a mean-field microkinetic model on optB88-vdW//rev-vdW-DF2 (worse than guessing on published processes) gives thermal ALD of Rh on Rh(111) from Rh(EtCp)(cod), then O3, then H2 (doses: 10 Pa for 2 s then 100 Pa for 10 s then 100 Pa for 10 s, with 5 s purges, cod: 1,5-cyclooctadiene) (remark: this model missed its lab check; the model has no sink for the precursor's carbon, so any that stays limits growth; no growth of Rh; that may be false, as this functional puts deposition too far uphill; not yet steady) a net Rh growth per cycle (100 °C) of 0.010 atoms/nm².